GGA-PBEsol run on NbWS4, ultrathin sheet finished: E_vac − EF = 5.95 eV
r²SCAN run on HfSnTe4, ultrathin sheet finished: E_vac − EF = 5.48 eV